bare Rh(111) surface, reaction WCl4* → WCl3* + Cl* (further dissociation; following WCl5 → WCl4* + Cl*; the grafted W is bonded to four Rh of the surface), 0.99 nm² surface cell
functional: RPBE//r2SCAN+rVV10
remark: not checked against measurements; its electronic state is in doubt; other bonds change too; r2SCAN+rVV10's magnetism here may be an artefact
reverse activation energy: 0.28 eV

HfB2 (hafnium boride) in P6/mmm, no. 191, interstitial H (H_{i}) diffusion
functional: r2SCAN
remark: not checked against measurements
energy barrier to diffusion parallel to the (001) plane uncorrected for zero-point vibrations: 0.57 eV
migration energy Em within the (001) plane including zero-point energy: 0.53 eV

alpha-As2Te3 in C2/m, Cd on As's site, on the 4i site with 6 Te neighbours at a mean 2.87 Å
functional: DD-RSH-CAM
Cd–Te nearest-neighbour bond length for charge -1: 2.91 angstrom
Δr(Cd) from the lattice site, q = -1: 0.16 angstrom

amorphous Al2O3 with an amorphous ZrO2 overlayer, Al atom (bonded to 4 O at 1.84 to 1.87 Å; 1.7 Å from the defect's centre; 2.7 Å into the amorphous Al2O3 from the interface) at an O vacancy (charge 0; 1.1 Å into the amorphous Al2O3 from the interface) in a stack
functional: r2SCAN ΔSCF on HSE06 geometries
remark: atoms' shifts narrowly missed their lab check; one small model of the interface; the frozen core made Al's shifts 12% off in test molecules
EB − ⟨EB⟩ for Al 2p (average taken inside the amorphous Al2O3 without the defect): -0.98 eV